DFT results

Calculations on a pair made of F substituting for O and Al substituting for Ge in α-quartz GeO2 in P3121 (charge +1, spin 1/2, about C1 symmetry, nucleus: O with 1 Al at 1.82 Å and 1 Ge at 1.84 Å, with the most spin) with PBEsol on HSE06 geometries (remark: HSE06, which gave the structure, may spread the hole too far) yield an isotropic part of the ¹⁷O hyperfine tensor of -19.4 MHz, an A_dip(¹⁷O) (A∥ = A_iso + 2A_dip) of -76.8 MHz, an electric quadrupole interaction constant eQV_zz/h of O-17 of -5.93 MHz and an atomic spin population (Voronoi partitioning) of 0.520 electrons.
Calculations on Mg diffusion along the Σ5 (210)[001] symmetric tilt grain boundary in fcc Al with RPBE (remark: the same calculation in r2SCAN missed its lab check) yield a segregation energy from the energetically most favorable site in bulk aluminum (negative if exothermic) of -0.35 eV.